Simulation summary

According to optB88-vdW, the Ta₂W(0001) surface (P3̄m1, #164) (8.5 Å thick) has a density of states within about 0.2 eV of the Fermi level of 1.001 states/eV per atom.

According to EV93, MgLaNi₂As₂ (P3̄m1, #164) has a density of states within about 0.2 eV of the Fermi level of 0.512 states/eV per atom.

At the r²SCAN level, the Ti₆RuFe(100) surface (I4/mmm, #139) (6.3 Å thick) shows a density of states within about 0.2 eV of the Fermi level of 1.065 states/eV per atom.

According to r²SCAN, the (10-11) surface of Pd4Ag (R-3m) (9.5 Å film) has a density of states within about 0.2 eV of the Fermi level of 1.599 states/eV per atom.